HfSi2O6 (P42/mnm) | r2SCAN meta-GGA | shear modulus: 158 GPa | modulus of elasticity: 396 GPa
Tm4Zr3O12 (P-1) | r2SCAN meta-GGA | shear modulus: 84 GPa | modulus of elasticity: 219 GPa